DFT results

With HSE06, we obtain for a defect pair of a niobium-on-zirconium substitution and a native oxygen interstitial in monoclinic zirconia [P2₁/c, No. 14] (charge 0, spin 1/2, about C1 symmetry, nucleus: Zr with 8 O at 2.05 to 2.38 Å, 2.19 Å from the atom with the most spin) (remark: this charge is never the stable one; the isotropic part is numerically unsure by about 3 MHz; the isotropic part lacks core polarization) a smallest-magnitude principal value of the ⁹¹Zr hyperfine tensor of 11.3 MHz, an intermediate-magnitude principal value of the ⁹¹Zr hyperfine tensor of 12.3 MHz and a ⁹¹Zr hyperfine interaction tensor eigenvalue of greatest magnitude of 13.3 MHz.

Calculations on a defect pair of a gallium-on-hafnium substitution and a tungsten-on-hafnium substitution in HZO (HfZrO₄) [Pc, No. 7] (polar orthorhombic phase, Hf and Zr in alternate (001) planes, charge 0, spin 1/2, about C1 symmetry, nucleus: Zr with 7 O at 2.06 to 2.27 Å, 3.39 Å from the atom with the most spin) with HSE06 (remark: hardly checked against measurements for such a metal; the isotropic part is numerically unsure by about 3 MHz; the isotropic part lacks core polarization) yield a smallest-magnitude principal value of the ⁹¹Zr hyperfine tensor of -7.56 MHz, an intermediate-magnitude principal value of the ⁹¹Zr hyperfine tensor of -8.42 MHz and a ⁹¹Zr hyperfine interaction tensor eigenvalue of greatest magnitude of -10.3 MHz.